First-principles data

crystal  space group  case  method  remark  result
ZnCdAs4  F222, No. 22  Ge substitutional on As, sublattice concentration 1/16  SevenNet-l3i5 (machine-learned potential)  -  ΔE_sub 0.40 eV
Ru3Co3Lu2B4  Cmmm, No. 65  -  PBE  doubtful: it includes the strain energy of another functional's geometry  enthalpy of mixing ΔH_mix from the P6/mmm end members LuCo3B2 and LuRu3B2 33.94 meV atom⁻¹
Zr2Hf2N3  R3m, No. 160  -  PBE  doubtful  N(E) within ~0.4 eV of E_F 0.427 states/eV per atom
ZnSiN2  P3m1  (11-20) surface, 9.1 Å film  PBE+D3  -  computed smallest direct gap 1.118 eV
Co3Ni2Si10  C2/m  -  LDA  -  formation enthalpy -0.50 eV atom⁻¹
Ni3Cu  C2/m  -  PBEsol  -  volume per atom 10.6 Å^3/atom
ZnCdO2  P3m1, No. 156  -  PBEsol  -  volume per atom 13.8 Å^3/atom
ZrHfCN  R3m, No. 160  neutral vacancy on the C sublattice, pure-element reservoirs, 28-atom supercell  PET-OMat-S (machine-learned potential)  -  formation energy E_f 1.90 eV